formula & symmetry & case & functional & remark & substitution energy [eV] \\
\hline
NbIr & P4/mmm & Y substituting for Nb, 1 in 16 & r2SCAN+SOC & doubtful & 0.67 \\
ScZr4TiSi4 (scandium zirconium titanium silicide) & P4/m, No. 83 & Ni-on-Si substitution (NiSi), 1 in 16 & DFT (LDA) & doubtful: it includes the strain energy of another functional's geometry & 1.65 \\
Ta3Nb5P8 (tantalum niobium phosphide) & Amm2, No. 38 & Ti-on-Nb substitution (TiNb) (site 3 of 4), 1 in 10 & DFT (LDA) & doubtful: it includes the strain energy of another functional's geometry & -0.14 \\
InGaSb2 & Pmc21 & Pb substituting for In, 1 in 8 & r2SCAN+SOC & doubtful: it includes the strain energy of another functional's geometry & 1.08 \\
Ti2MoPd & P4/mmm & Mn substituting for Mo, 1 in 8 & DFT-PBEsol & - & -0.14 \\
LiLaPtSn intermetallic & F-43m, No. 216 & Au-on-Pt substitution (AuPt), 1 in 8 & SOGGA11 & - & 1.24 \\
MgTi2C & R-3m & Si substituting for C, 1 in 7 & TM & doubtful: it includes the strain energy of another functional's geometry & 2.72 \\
Co2AuSi4 (cobalt gold silicide) & R-3m, No. 166 & Ga-on-Si substitution (GaSi) (10-fold site), 1 in 16 & DFT (LDA) & doubtful: it includes the strain energy of another functional's geometry & 0.83 \\
Sc3In2AlN6 (scandium indium aluminum nitride) & P-3m1, No. 164 & P-on-N substitution (PN) (site 3 of 3), 1 in 18 & DFT (LDA) & doubtful: it includes the strain energy of another functional's geometry & 3.47 \\
YRuGa3 intermetallic & Pm-3m, No. 221 & In-on-Ga substitution (InGa) (10-fold site), 1 in 18 & OFR2 & doubtful: it includes the strain energy of another functional's geometry & 0.60 \\
α-NiMoO4 & C2/m & Co substituting for Mo (site 2 of 2), 1 in 4 & DFT (r2SCAN) & - & 7.04 \\
NaC4N3 & P-1, No. 2 & P-on-N substitution (PN) (site 1 of 3), 1 in 18 & r2SCAN+rVV10 & doubtful: the cell isn't fully relaxed & 1.70 \\
BaZrAs2O8 & C2/m, No. 12 & Sr-on-Ba substitution (SrBa), 1 in 4 & N12 & doubtful: it includes the strain energy of another functional's geometry & 0.40 \\
2H-MoTe2 & - & La-on-Mo substitution (LaMo), 1 in 8 & DFT (LDA) & doubtful: it includes the strain energy of another functional's geometry & 0.60 \\
NbIr4Al5 & P4/mmm & Ge substituting for Al (site 3 of 3), 1 in 20 & DFT (r2SCAN) & - & 2.73 \\
B1 TaC & - & Rh-on-Ta substitution (RhTa), 1 in 16 & hybrid DFT (HSE06) & doubtful: it includes the strain energy of another functional's geometry & 4.04 \\
SrGa6 intermetallic & P4/mmm, No. 123 & Si-on-Ga substitution (SiGa) (3-fold site), 1 in 24 & DFT-PBEsol & - & 0.45 \\
L12 TiPt3 & - & Y-on-Pt substitution (YPt), 1 in 24 & DFT (LDA) & doubtful: it includes the strain energy of another functional's geometry & 1.19 \\
Sr2NiZn2P3 (strontium nickel zinc phosphide) & P63/mmc, No. 194 & Zr-on-Sr substitution (ZrSr), 1 in 12 & DFT-PBEsol & - & 0.16 \\
Co2MoSi3 & R3m & Sb substituting for Si (site 1 of 3), 1 in 12 & DFT (r2SCAN) & - & 1.88 \\
LaZrNO2 & Pnma, No. 62 & C-on-N substitution (CN), 1 in 8 & DFT (LDA) & doubtful: it includes the strain energy of another functional's geometry & 4.79 \\
Zr2Pt2AlBi & Fdd2 & Co substituting for Pt, 1 in 8 & DFT (r2SCAN) & - & 2.32 \\
Ba4Ru3O10 (barium ruthenium oxide) & Cmce, No. 64 & P-on-O substitution (PO) (site 1 of 4), 1 in 20 & r2SCAN+D3(BJ) & doubtful: it includes the strain energy of another functional's geometry & 4.49 \\
full-Heusler MnCo2Al & - & Pb-on-Mn substitution (PbMn), 1 in 8 & optB88-vdW & doubtful: it includes the strain energy of another functional's geometry & 2.66 \\
In3GaN4 (indium gallium nitride) & P-4m2, No. 115 & B-on-Ga substitution (BGa), 1 in 8 & DFT (r2SCAN) & - & 1.50 \\
Sr3CoPtO6 (strontium cobalt platinum oxide) & R-3c, No. 167 & Al-on-Pt substitution (AlPt), 1 in 4 & DFT-PBEsol & doubtful: the run may have ended in a false, metastable or unconverged electronic or spin state & -6.19 \\
ScGaAl & P-6m2 & Hf substituting for Sc, 1 in 12 & SOGGA & doubtful & 0.44 \\
SrCa2LaIr intermetallic & P2/m, No. 10 & Rh-on-Ir substitution (RhIr), 1 in 6 & DFT (r2SCAN) & - & 0.09 \\
TiPt3S3Se5 & Cm, No. 8 & Bi-on-Se substitution (BiSe) (site 5 of 5), 1 in 10 & HSE06+D3(BJ) & - & 0.80 \\
TiAl3-type Pd3In & - & Sb-on-Pd substitution (SbPd) (site 2 of 2), 1 in 24 & r2SCAN+SOC & doubtful: it includes the strain energy of another functional's geometry & 0.71 \\
2H-WTe2 & P63/mmc, No. 194 & Sb-on-Te substitution (SbTe), 1 in 16 & PET-OMat-S (machine-learned potential) & doubtful: it includes the strain energy of another functional's geometry & 1.06 \\
Th3P4 (thorium phosphide) & I-43d, No. 220 & Si-on-P substitution (SiP), 1 in 16 & MS2 & doubtful: it includes the strain energy of another functional's geometry & 2.35 \\